Crystal & Space group & System & Functional & Remark & Result \\
\hline
Ba2Ge & Pnma & interstitial H, in the growth that favours it most & r2SCAN with HSE06 band edges & further charges may be stable & ΔEf(q = +1) with the Fermi energy at the VBM 0.37 eV; ΔEf(q = -1) with the Fermi energy at the VBM 0.77 eV \\
BiPb3Pt & P4_2/mnm & (110) slab, Bi termination above 4 Pb & r2SCAN+rVV10 & - & workfunction 3.9 eV \\
YTi2Al4 & I4/mmm & - & r²SCAN & - & volume 18 Å3/atom \\
Ti2Ca3O7 & I4/mmm & (100) slab, Ti2Ca3O7 termination above Ti2Ca3O7, from the bulk band edges & HSE06 & - & ionization energy 5.8 eV \\
AlTi2N & P6_3/mmc & dilute limit of Ru doping & r²SCAN & it replaces Al & dissolution energy at saturation 0.99 eV; volume change -2.0 Å³ per solute atom \\
cubic diamond (carbon) & - & substitutional gold atom & HSE06 & - & charge-state transition level (1+/2+) referenced to the VBM 0.62 eV; charge-state transition level (0/1+) referenced to the VBM 2.03 eV; charge-state transition level (0/1+) under the CBM 3.27 eV; charge-state transition level (1−/0) referenced to the VBM 3.18 eV; charge-state transition level (1−/0) under the CBM 2.12 eV; charge-state transition level (2−/1−) referenced to the VBM 4.65 eV \\
Ba3ZnTiWO9 & P63mc & (10-10) surface, ending in half a plane of Ba2Zn2 over O & r²SCAN & - & out-of-plane displacement of outer barium atoms (positive away from the slab centre) -0.16 Å; out-of-plane displacement of outer zinc atoms (positive away from the slab centre) -0.61 Å \\
Ru3LaB2 & P6/mmm & (0001) slab, 3 Ru termination above LaB2 & r²SCAN & - & workfunction 4.3 eV \\
Cu2InAlTe4 & I-4 & Fe on Cu's site, site 2c at 0 0.5 0.25 & r2SCAN+rVV10 with HSE06 band edges & - & zero-phonon line for electron capture in charge state +1 0.93 eV; relaxation energy for electron capture in charge state +1 0.10 eV; luminescence band maximum for radiative capture of an electron by the defect with charge +1 0.84 eV; emission FWHM at 300 K for electron capture in charge state +1 0.17 eV \\
Pb6O10BN & Pmmn & (001) slab, 2 O termination above N & r2SCAN+rVV10 & - & work of cleavage 28.7 meV Å⁻²; direction-averaged surface stress (tensile positive) -0.1 N/m \\
gallium nitride (GaN) & - & carbon atom occupying a nitrogen lattice site neighboring an aluminum atom occupying a gallium lattice site & HSE06 & - & metastable charge-state transition level (2+/3+) referenced to the VBM 0.81 eV; metastable charge-state transition level (2+/3+) under the CBM 2.39 eV; metastable charge-state transition level (0/1+) referenced to the VBM 0.14 eV; metastable charge-state transition level (0/1+) under the CBM 3.06 eV \\
chalcopyrite silver gallium selenide & - & selenium-site vacancy & DD-RSH-CAM & - & charge-state transition level (0/2+) referenced to the VBM 0.92 eV; charge-state transition level (0/2+) under the CBM 0.94 eV; charge-state transition level (1−/0) referenced to the VBM 1.70 eV; charge-state transition level (1−/0) under the CBM 0.16 eV \\
CdIn4P4Se & R3m & Mg on In's site, site 3a at 0 0 0.59 & HSE06 & - & charge-state transition level (1−/0) referenced to the VBM 0.06 eV; charge-state transition level (1−/0) under the CBM 1.19 eV \\
CdP2 & Pna21 & (010) surface, ending in P over Cd, from the bulk band edges & r²SCAN & - & ionization energy 5.2 eV \\
MoLa2O6 & I4_1/acd & - & r²SCAN & - & nearest-neighbour Mo–O distance 1.78 Å; nearest-neighbour La–O distance 2.37 Å \\
ZnMgSe2 & Cm & (30-1) slab, ZnMgSe2 termination above ZnMgSe2 & r2SCAN+rVV10 & - & surface energy γ̄ (mean of top and bottom surfaces) 0.59 J m⁻²; average isotropic surface stress (positive = tensile) 0.3 N/m \\